Simulation summary

Compound, Space group, Theory, Elastic stiffness c13 [GPa], Elastic stiffness c33 [GPa], Elastic stiffness c44 [GPa], Poisson's ratio ν_H in the Hill approximation, Polycrystalline longitudinal elastic wave velocity v_l [km s⁻¹], Transverse acoustic velocity v_T in polycrystalline form [km s⁻¹]
Al2PAs, R-3m, DFT-r2SCAN, 64.41, 162.5, 56.66, 0.270, 6.631, 3.720